First-principles data

| Formula | Case | Theory | IP [eV] |
|---|---|---|---|
| ScTlGeCl6 | (11-20) film, about 10 Å thick (on the ordered crystal's own axes) | DFT (PBEsol) | 6.59 |